Calculated properties

1. InSe, 2D slab, bilayer, one layer rotated by 180°, Se at the hollow site: PBE+D4 CBM depth below vacuum 4.62 eV
2. trigonal ordered CdTe₀.₅Se₀.₅ (No. 156): LAK (remark: doubtful: it includes the strain energy of another functional's geometry) ΔHf -0.67 eV per atom